Computed values

## ZnHg4Te5 (space group R3m, No. 160)
r2SCAN results
V/N: 34 Å3/atom

## Ca4Pd4ZnCd (space group C2/m, No. 12)
PET-OMat-S (machine-learned potential) results
bulk modulus B: 59 GPa

## W2Se3Te (space group P-6m2)
SCAN+rVV10 results
remark: doubtful
effective mass of electrons: 0.43 m_0

## Zn5S2SeTe2 (space group I-4m2, No. 119)
Stillinger-Weber (force field) results
bulk modulus B: 86 GPa